We ran r2SCAN+rVV10 on the etch step CF4(g) → CF3 (on 1 Ga and 1 N) + F (on 1 Ga) (CF4 breaking its C-F bond) on GaN(10-10) (clean surface) (0.99 nm² cell) (remark: charges from the smooth valence density) and found that its QTAIM charge of the reacting Ga atom in the transition state is 1.70 e, its QTAIM charge of the reacting N atom in the transition state is -1.46 e, its QTAIM charge of the reacting C atom in the transition state is 2.32 e and its QTAIM charge of the reacting F atom in the transition state is -0.64 e.